First-principles data

HSE06 hybrid DFT gives a (010)-oriented surface of Pt1 Se1 Te1 [C2/m] (4.0 Å thick) a WF of 4.26 eV.
r2SCAN+rVV10 predicts that neutral V_Sr in Al1 Ba1 O1 Sr2 [Pmmm] (30 atoms per supercell, pure elements as reference) has a formation enthalpy of 1.37 eV.
GGA-PBEsol gives the (010) surface of ZrMoGe [Pnma] (7.1 Å film) a computed bandgap energy of 0.00 eV.
r2SCAN+D3(BJ) predicts that Hf substituting for Cd in CdSe [Fm-3m] (3.7% Hf) has a computed E_LUMO − E_HOMO of 0.000 eV.